Simulation summary

r²SCAN, of the electrons alone, at long wavelengths predicts that orthorhombic Ga₂S₃ (digallium trisulfide) (Imm2, No. 44) has a refractive index of 2.339 and a refractive index anisotropy (Δn) of 0.055. As measured, Ga2S3 (β, monoclinic, Cc) has a size of the birefringence of 0.0239 (single crystal).

r²SCAN, of the electrons alone, at long wavelengths predicts that orthorhombic Na₂TeO₄ (sodium tellurate(VI)) (Pbam, No. 55) has a refractive index of 1.744 and a refractive index anisotropy (Δn) of 0.259.

r²SCAN, of the electrons alone, at long wavelengths gives LiInSe2 (Pna21) a refractive index of 2.296 and a refractive index anisotropy (Δn) of 0.046. In the lab, LiInSe2 (Pna21) shows a refractive index of 2.339 (single crystal, at 1000 nm, middle principal value, as-grown crystal, n_Y).

r²SCAN, of the electrons alone, at long wavelengths gives RbCaF3 (Pm-3m) a refractive index of 1.442 and a refractive index anisotropy (Δn) of 0.000.

r²SCAN, of the electrons alone, at long wavelengths gives monoclinic rubidium strontium hafnium oxide Rb₂SrHfO₄ (Pc, No. 7) a refractive index of 1.647 and a refractive index anisotropy (Δn) of 0.011.

PBEsol, of the electrons alone, at long wavelengths predicts that tetragonal ordered NaAgBr₁.₅Cl₀.₅ (P4/mmm, No. 123) has a refractive index of 2.121 and a refractive index anisotropy (Δn) of 0.073.

r²SCAN, of the electrons alone, at long wavelengths gives tetragonal rubidium strontium tantalum oxide Rb₂SrTa₂O₇ (I4/mmm, No. 139) a refractive index of 1.969 and a refractive index anisotropy (Δn) of 0.106.

r²SCAN, of the electrons alone, at long wavelengths predicts that tetragonal AgGaGeSe₄ (I4̄, No. 82) has a refractive index of 2.750 and a refractive index anisotropy (Δn) of 0.003.

r²SCAN, of the electrons alone, at long wavelengths predicts that tetragonal BaZnF₄ (barium zinc fluoride) (I4₁/a, No. 88) has a refractive index of 1.498 and a refractive index anisotropy (Δn) of 0.003. Experimentally, BaZnF4 (Cmc21) has a refractive index of 1.5214 (at 589 nm, greatest principal value).

r²SCAN, of the electrons alone, at long wavelengths gives ζ-divanadium pentoxide (C2/m, No. 12) a refractive index of 2.237 and a refractive index anisotropy (Δn) of 0.427. As measured, V2O5 (Pmmn) has a refractive index of 2.42.

r²SCAN, of the electrons alone, at long wavelengths predicts that tetragonal ordered Na₀.₅Li₂.₅Sb (P4̄m2, No. 115) has a refractive index of 2.928 and a refractive index anisotropy (Δn) of 0.005.

r²SCAN, of the electrons alone, at long wavelengths gives tetragonal K₄Ba₂Sb₂O (I4/mmm, No. 139) a refractive index of 2.506 and a refractive index anisotropy (Δn) of 0.120.